DFT results

With HSE06 on r2SCAN+rVV10 geometries, we obtain for held-flat layered hexagonal AlN with 6.25% O substituting on the anion sublattice and 2.08% charge-compensating vacancies on the cation sublattice (clamped to the wurtzite phase's (0001) plane at +3% biaxial strain, Al47N45O3 cell) (remark: not checked against measurements) an anion-aligned VBM shift from the wurtzite film of 0.34 eV and an E_CBM − E_CBM(wurtzite film), aligned at the anions of 0.92 eV.
Calculations on layered hexagonal GaN co-doped with 8.33 cat% Mg and 8.33 cat% Si, held flat (clamped to the wurtzite phase's (0001) plane at -2% biaxial strain, one quasi-random Ga40Mg4Si4N48 cell) with HSE06 on r2SCAN+rVV10 geometries (remark: not checked against measurements) yield an anion-aligned VBM shift from the wurtzite film of -0.06 eV and an E_CBM − E_CBM(wurtzite film), aligned at the anions of -0.12 eV.